Simulation summary

An O atom (bonded to 1 Al at 1.81 Å, 1 Ga at 1.92 Å and 2 Zn at 1.96 to 2.26 Å; 2.8 Å from the defect's centre; 0.3 Å into the amorphous Al2O3 from the interface) at an O vacancy with added N (charge -1; 0.9 Å into the amorphous InGaZn4O7 from the interface) in a stack of amorphous Al2O3 on amorphous InGaZn4O7 was studied in HSE06 (remark: one small model of the interface), where its ground-state intrinsic atomic orbital charge q_IAO of O equals -1.03 e.